First-principles data

According to DFT (PBEsol), randomly located aluminum vacancy defects (V_Al) in orthorhombic Al₂Ti (#65) (c = 6.2/100 per lattice site, or 9% relative to Al sites only) has a typical d_NN(Ti–Ti) of 2.92 Å, a typical separation of Ti from its nearest Al neighbour of 2.71 Å and a typical d_NN(Al–Al) of 2.72 Å.